MoCoAl$_{10}$ [R-3, #148], Zn on the Al site (next to 9 Al and 3 Co), with 2.5% zinc by r²SCAN => lattice constant a 4.858 Å, lattice constant c 25.85 Å, mean distance from the doped site to its 12 nearest neighbours 2.769 Å, change in volume per atom -0.183 %
Ga2Al2SnO8 [C2/m] by r²SCAN => lattice constant a 11.96 Å, lattice constant b 3.055 Å, lattice constant c 9.467 Å
TiTaCN [R3m, #160] by PBEsol => lattice constant a 3.066 Å, lattice constant c 15.08 Å, density 10.34 g/cm³, mean distance to the nearest neighbour 2.150 Å, shortest distance between two atoms 2.119 Å
magnesium metasilicate [C2/m, #12], F on the O site (site 3 of 3), substitution level 1/18 by PBEsol => lattice constant a 12.52 Å, lattice constant b 2.958 Å, lattice constant c 5.566 Å, mean distance from the doped site to its nearest neighbour 1.806 Å, change in volume per atom 0.985 %
ordered GeSn$_{1.5}$Si$_{0.5}$N$_4$ [Pm, #6] by r²SCAN => lattice constant a 8.368 Å, lattice constant b 3.216 Å, lattice constant c 8.436 Å, β of the conventional cell 119.6 °
ZnSiO3 [R32], Cd substituting for Zn, 1 in 8 by PBEsol => lattice constant a 4.959 Å, lattice constant c 12.81 Å, mean distance from the doped site to its 3 nearest neighbours 2.098 Å, change in volume per atom 2.019 %
ZrSiC$_2$ [P6$_3$mc, #186], Sc on the Zr site, (0001) biaxial strain ε$_∥$ = +1% (ordered-cell indexing), 25% Sc by PBEsol => lattice constant a 3.319 Å, lattice constant c 11.20 Å, mean distance from the doped site to its 4 nearest neighbours 2.173 Å, change in volume per atom 0.201 %
GeGa$_2$Te$_4$, two-dimensional crystal by PBEsol => lattice constant a 3.997 Å, height between the outermost atoms 10.07 Å
TiTaNbMo$_3$ [Cmm2, #35] by LDA => lattice constant a 3.168 Å, lattice constant b 4.533 Å, lattice constant c 13.13 Å, density 10.74 g/cm³, mean distance to the nearest neighbour 2.686 Å, shortest distance between two atoms 2.645 Å
LuAl$_3$ [P6$_3$/mmc, #194] by r²SCAN => lattice constant a 6.119 Å, lattice constant c 4.543 Å, density 5.770 g/cm³, mean distance to the nearest neighbour 2.810 Å, shortest distance between two atoms 2.749 Å
indium metal [P6$_3$/mmc, #194] by PBEsol => lattice constant a 3.345 Å, lattice constant c 5.249 Å, density 7.497 g/cm³, mean distance to the nearest neighbour 3.258 Å, shortest distance between two atoms 3.258 Å; vs measured: In (distorted ccp, I4/mmm): density 7.31 g/cm³
ordered Mg$_2$Si$_{0.25}$Ge$_{0.75}$ [Pm-3m, #221] by r²SCAN => lattice constant a 6.348 Å
Sc$_2$GeSiO$_7$ [Cm, #8], N on the O site (site 3 of 5), with 14.3% nitrogen by r²SCAN (remark: doubtful) => lattice constant a 6.620 Å
ordered Cd$_{0.5}$Zn$_{0.5}$S$_{0.5}$Se$_{0.5}$ [Pmm2, #25], Al on the Cd site, substitution level 1/8 by PBEsol => lattice constant a 4.015 Å, lattice constant b 4.050 Å, lattice constant c 5.744 Å, mean distance from the doped site to its 4 nearest neighbours 2.370 Å, change in volume per atom -0.018 %
copper dialuminide [I4/mmm, #139] by PBE+D3(BJ) => lattice constant a 2.741 Å, lattice constant c 11.19 Å; vs measured: a = 4.04, c = 5.8 Å (θ', metastable precipitate in Al matrix)
Mo4S5Se3 [P3m1], W substituting for Mo (site 1 of 4), 1 in 12 by PBE+D3(BJ) => lattice constant a 3.196 Å, lattice constant c 24.65 Å, mean distance from the doped site to its 6 nearest neighbours 2.463 Å, change in volume per atom 0.070 %
Mo3S4Se2 [Cm] by PBE+D3(BJ) => lattice constant a 16.58 Å, lattice constant b 3.195 Å, lattice constant c 6.415 Å, density 5.831 g/cm³, mean distance to the nearest neighbour 2.425 Å, β of the conventional cell 105.8 °
Hf2Ti2C3N [R-3m] by PBEsol => lattice constant a 3.143 Å, lattice constant c 30.69 Å, density 9.540 g/cm³, mean distance to the nearest neighbour 2.200 Å, shortest distance between two atoms 2.161 Å
PbFCl-type bismuth(III) oxybromide by r2SCAN+D3(BJ) => lattice constant a 3.918 Å, lattice constant c 8.201 Å, density 8.043 g/cm³, mean distance to the nearest neighbour 2.607 Å, mean spacing of the layers 8.201 Å; vs measured: a = 3.915, c = 8.076 Å (tetragonal), density 8.082 g/cm³ (tetragonal, 288 K)
body-centered tetragonal lithium boronitride, Si on the N site, substitution level 1/8 by PBEsol => lattice constant a 6.637 Å, lattice constant c 11.33 Å, mean distance from the doped site to its nearest neighbour 1.873 Å, change in volume per atom 13.40 %
HfRu$_2$IrO$_8$ [Pmmm, #47] by PBE => lattice constant a 3.170 Å, lattice constant b 6.537 Å, lattice constant c 6.556 Å
wurtzite-stannite copper cadmium germanium sulfide [Pmn2$_1$, #31], P on the S site (site 2 of 3), substitution level 1/16 by PBE => lattice constant a 7.744 Å, lattice constant b 6.630 Å, lattice constant c 6.372 Å, mean distance from the doped site to its 4 nearest neighbours 2.323 Å, change in volume per atom 0.168 %
Bi$_4$Sb$_2$STe$_8$ [C2/m, #12] by r2SCAN+rVV10 => lattice constant a 20.87 Å, lattice constant b 4.306 Å, lattice constant c 14.35 Å, density 7.096 g/cm³, mean distance to the nearest neighbour 3.028 Å, β of the conventional cell 129.3 °
ordered Si$_{0.5}$Ge$_{0.5}$ [R3m, #160], Ga on the Si site (site 1 of 5), with 20% gallium by PBEsol => lattice constant a 3.930 Å, lattice constant c 48.47 Å, mean distance from the doped site to its 4 nearest neighbours 2.427 Å, change in volume per atom 1.598 %